First-principles data

## bare (110)-oriented tungsten surface, surface W atom (bonded to 10 W, and to 3 C of the adsorbate; level with the adsorbate-free surface's top heavy atom) beside intact adsorbed PhSH, coverage 0.88 per nm²
r2SCAN ΔSCF on r2SCAN+rVV10 geometries results
remark: its lab check passed, but had no case like this; at best metastable, as a reacted form is lower
core-level W 4f7/2 binding energy (from the Fermi level, calibrated to one measured line): 31.17 eV
core-level W 4f7/2 binding-energy shift (relative to the substrate's own line): -0.22 eV
initial-state part of the W 4f7/2 shift (relative to the substrate's own line): -0.16 eV
final-state (screening) part of the W 4f7/2 shift (relative to the substrate's own line): -0.06 eV